We ran PBE on AlInMnNi (P4/mmm) (+3% isotropic strain within the (001) plane) and found that its volume is 15.0 Å3/atom. When Ti5Mo2C3N4 (Imm2) is calculated with PBEsol, the volume is 9.7 Å3/atom. We ran PET-OMAD-S (machine-learned potential) on Ga2B2N3P (Amm2) and found that its volume is 10.1 Å3/atom. We ran r2SCAN on spinel NiIn2O4 and found that its volume is 12.6 Å3/atom.